Simulation summary

1. Si vacancy defect near the (001) Si/Si4O5N2 interface, depth 3.3 Å in Si (interface 2), site coordinated by 4 Si: r²SCAN (remark: one site in one model; one charge is only metastable; includes a wider rearrangement of the stack; the carrier is trapped on other atoms nearby; its rebonding leaves an atom further out short of a bond; not converged with the cell's size; the same calculation in HSE06 missed its lab check) (+2/+1) charge transition level above the Si VBM -0.36 eV
2. silicon dangling bond back-bonded to three O atoms with an S atom added, near the interface of SiO2 on silicon(110), 4.3 Å from interface 2 on the amorphous SiO2 side: r²SCAN (remark: one site in one model; a lower structure may be missing; the same calculation in HSE06 missed its lab check) (0/-1) charge transition level above the Si VBM 0.31 eV
3. B_Si point defect near the Si3N4/Si(001) interface, z = 0.7 Å into Si, with z = 0 at interface 1: HSE (remark: one site in one model; includes a wider rearrangement of the stack; this method missed its lab check) (+1/0) charge transition level above the Si VBM 0.36 eV, (0/-1) charge transition level above the Si VBM 0.56 eV